DFT results

compound	symmetry	case	functional	remark	total magnetic moment per atom [Bohr magnetons per atom]	lab value
monoclinic AgCo4Nb3	C2/m, No. 12	-	HSE06	-	0.55	-
Mn8CN	Fm-3m	-	PBEsol	doubtful	0.16	-
orthorhombic Cu5Co2	Immm, No. 71	-	PBEsol	-	0.43	-
hexagonal VCsI3	P6_3/mmc, No. 194	(10-10) surface plane, 6.9 Å thick film	r2SCAN	not the ground state	0.60	-
cubic TiNaCs2Cl6	Fm-3m, No. 225	(110) surface plane, 14.6 Å thick film	HSE06	-	0.10	-
NaCl-type PuTe	-	(110) surface plane, 6.5 Å thick film	HSE06	-	3.00	-
PuOBr	P4/nmm	(100) surface, 4.0 Å film	PBEsol	-	1.67	-
Pt4Ni3Pd3Cu2	I4/mmm	-	HISS	doubtful	0.43	-
tetragonal Ga5Co4Rh	P4/mmm, No. 123	(110) surface plane, 6.1 Å thick film	r2SCAN	doubtful: the cell isn't fully relaxed	0.24	-
CoAg	P-3m1	-	r2SCAN+rVV10	-	0.94	-
FePtCu	Imm2	-	r2SCAN	-	1.16	-
rhombohedral Ni2Se3	R-3c, No. 167	(0001) surface plane, 5.2 Å thick film	PBEsol+SOC	-	0.23	-
hexagonal CdCuGd	P-62m, No. 189	(10-10) surface plane, 6.4 Å thick film	HSE06	-	2.73	-
Cu4Co2SiGeO10	Cm	-	r2SCAN	doubtful	0.56	-
VPt3	Pm-3m	-	PBEsol	-	0.31	saturation moment per atom = 0.0253 μB (Cu3Au type, atomically ordered)
tetragonal Au9MnTa2	P4/mmm, No. 123	-	PBEsol	-	0.43	-
rhombohedral PtFe3	R-3m, No. 166	(0001) surface plane, 4.3 Å thick film	PBEsol	-	2.26	-
monoclinic NiFeLa4O8	C2/m, No. 12	-	r2SCAN	-	0.29	-
U2N3	P-3m1	-	LDA	-	0.56	-
trigonal Pd2Co3Fe	P-3m1, No. 164	(10-10) surface plane, 6.8 Å thick film	r2SCAN+rVV10	-	1.55	-
cubic GaAu2Mn	Fm-3m, No. 225	(110) surface plane, 8.9 Å thick film	WC	-	1.07	-
rock-salt USb	-	(110) surface plane, 8.6 Å thick film	LDA	-	1.31	-
tetragonal ZnNi2Mn	I4/mmm, No. 139	(100) surface plane, 3.7 Å thick film	r2SCAN	-	1.23	-
Ru2LaB2	-	film with its surfaces parallel to the (010) planes, thickness ≈ 9 Å, Nd substituted for the outermost La	PBEsol	-	0.34	-